Simulation summary

When La2InFeO6 in R-3 is calculated with r²SCAN (remark: not the ground state; doubtful), the directionally averaged hole effective mass (harmonic mean) is 1.023 m₀.

When In2SeS in #10 is calculated with HSE06+D3(BJ), the directionally averaged hole effective mass (harmonic mean) is 0.284 m₀, the arithmetic mean of the Voigt and Reuss shear moduli is 17.88 GPa, the Young's modulus (Voigt–Reuss–Hill average) is 45.67 GPa, the highest Γ-point phonon frequency of the simulation cell is 306.6 cm⁻¹, the mixing enthalpy with respect to R-3m InS and R-3m InSe is 2.875 meV per atom and the polycrystalline Poisson's ratio ν (Hill average) is 0.277.

When ilmenite-type CaPbO3 in R-3 is calculated with r²SCAN (remark: doubtful), the directionally averaged hole effective mass (harmonic mean) is 2.695 m₀.

When TiMnRhSi in #216 is calculated with SCAN, the directionally averaged hole effective mass (harmonic mean) is 0.427 m₀.

We ran AK13 on Lu2InBiO6 in #146 and found that its directionally averaged hole effective mass (harmonic mean) is 4.707 m₀.

We ran r²SCAN on MgCu2SiSe4 in #121 and found that its directionally averaged hole effective mass (harmonic mean) is 0.441 m₀.

We ran MVS on Al2B4As3PSb2 in Cm and found that its directionally averaged hole effective mass (harmonic mean) is 0.271 m₀.

We ran r2SCAN+rVV10 on CdZn3Hg2S5Se in #8 and found that its directionally averaged hole effective mass (harmonic mean) is 0.295 m₀.

When BSiAsN4 in R3 is calculated with TM, the directionally averaged hole effective mass (harmonic mean) is 1.307 m₀.

When Cu2HgSiSeS3 in #8 is calculated with GAM (remark: doubtful), the directionally averaged hole effective mass (harmonic mean) is 0.853 m₀.

We ran r2SCAN+D3(BJ) on Ba3CaS4 in P4/mmm (remark: doubtful) and found that its directionally averaged hole effective mass (harmonic mean) is 0.632 m₀.

When Pb4S3Se in I4/mmm is calculated with DFT-LDA, the directionally averaged hole effective mass (harmonic mean) is 0.115 m₀.